Simulation summary

[HSE06 ΔSCF on r²SCAN geometries] m-HfO₂, tantalum substitutional on hafnium neighboring nitrogen at an interstitial site (Ta_{Hf}–Nᵢ), charge 0, on the O site with 3 Hf at 2.04 to 2.14 Å, atom: Ta with 7 O at 1.99 to 2.30 Å and 1 N at 2.04 Å, part of the defect (remark: such values missed their lab check, which had only other elements; the frozen core may make Ta's shifts 10 to 20% too large): ΔEB(Ta 4f) relative to Ta_Hf (q = +1) = -0.81 eV
[r²SCAN molecular dynamics] WSe₂ (monolayer), one impact of a neutral 35 eV Ar atom, θi = 0° from the normal, aim point 0.1 Å off the center of the widest top-layer gap, impact parameter b = 1.81 Å (top Se) and 1.94 Å (top Se), T_slab = 0 K, depth = 0 at the topmost host atom, positive downward (remark: one trajectory, not a mean): projectile depth d(t = 28.4 fs) = -0.20 Å, projectile depth d(t = 36.9 fs) = 0.44 Å, projectile depth d(t = 83.9 fs) = 2.41 Å, projectile depth d(t = 186 fs) = 2.66 Å, projectile depth d(t = 237.3 fs) = 5.28 Å, projectile depth d(t = 265.1 fs) = 7.24 Å
[ωB97X-D3(BJ)] transition state of the gas-phase abstraction Co(tmeda)Cl2 + NH2 → Co(CH3N(CH2)CH2CH2N(CH3)CH3)Cl2 + NH3, triplet path; tmeda: tetramethylethylenediamine: magnitude of the imaginary wavenumber = 1911 cm⁻¹, Co–N distance for the extra bond between the two reactants = 1.91 Å, Co–N Mayer BO (additional inter-reactant bond) = 0.67, Hirshfeld charge of the first reactant fragment = -0.08 e, excess of spin-up over spin-down electrons on the first reactant's atoms = 1.57
[ωB97M-V//r²SCAN+rVV10] Ti(NMe2)4 adsorbed on hydroxylated bixbyite In2O3(111), with 3.4 bridging OH per nm², non-dissociative adsorption, θ = 0.56 nm⁻² (remark: not checked against measurements; a bond of the surface opens): adsorption energy, negative when adsorption is favourable = -1.86 eV
[r2SCAN] amorphous InGaZnO4 (cooled at 270 K/ps), O atom (bonded to 1 Ga and 2 Zn; to 1 Ga and 3 Zn without the defect; 3.12 Å from the defect) at an O vacancy with one H 3.6 Å away (charge -1; as H on metal; the missing O was bonded to 2 In and 1 Ga; the metals nearest to the vacant site are Zn at 1.5 Å, In at 1.9 Å, Zn at 2.1 Å, Zn at 2.6 Å and Ga at 3.0 Å) (remark: such values missed their lab check; a learned potential made the glass; metals trap two of the electrons, and in HSE06 such forms are almost never as stable as charge +1; includes a lasting rearrangement of the glass; the sign means little, as η is near 1): ¹⁷O quadrupole coupling C_Q (eQV_zz/h) = -3.66 MHz, EFG asymmetry parameter η = 1
[LAK on r²SCAN geometries] amorphous 1:2:1 indium-gallium-zinc oxide, Ga atom (bonded to 4 O; 2.77 Å from the defect) at an O vacancy holding two H (charge +2; as one H on metal and a hydroxyl; the missing O was bonded to 2 Ga and 1 Zn; nearest metals Ga at 1.6 Å, Zn at 2.7 Å, Ga at 2.8 Å, Ga at 2.8 Å and Ga at 3.1 Å) (remark: such values missed their lab check; a learned potential made the glass): C_Q (e²qQ/h) of ⁷¹Ga = 28.1 MHz
[a mean-field microkinetic model on rev-vdW-DF2 (worse than guessing on published processes)] thermal ALD of Pt on Pt(111) from Pt(CH2CHCH2)2, then O3, doses: 10 Pa for 2 s then 100 Pa for 10 s, with 5 s purges (remark: this model missed its lab check; the precursor already loosens a ligand as it lands; the model has no sink for the precursor's carbon, so any that stays limits growth; saturation is unsure, as dense layers rebuild the surface; rests on which adsorbates are assumed to crowd each other; the precursor may go on decomposing, so the real window may end far lower; the film may be impure; near this end, growth that counts as self-limited may still rise with the dose): minimum ALD-window substrate temperature (50–400 °C scanned) = 300 °C
[r2SCAN] α-GaN, boron substitutional on gallium neighboring beryllium at an interstitial site (B_{Ga}–Beᵢ), charge +2, Cs symmetry, atom: the defect's Be, with 4 N, 1 B and 3 Ga as neighbours: maximum eigenvalue of the atom's 3×3 on-site Hessian block (all other atoms frozen) = 17.9 eV/Å², on-site force constant along the intermediate principal axis (all other atoms fixed) = 14.5 eV/Å², self-force constant along the softest principal axis with the rest of the lattice frozen = 6.07 eV/Å²